formula; space group; system; method; calculated lowest direct bandgap [eV]
Mg2ZnO3; P-3m1, No. 164; -; HSE06@PBE; 4.806
cristobalite-type boron arsenate; I-4, No. 82; under biaxial strain of -0.75% in the (110) plane; BLYP; 5.021
Sr2TiSnO6; P4/mmm, No. 123; -; DFT (r2SCAN); 3.294
MoSeTe; P63mc; -; HSE06@PBE; 1.759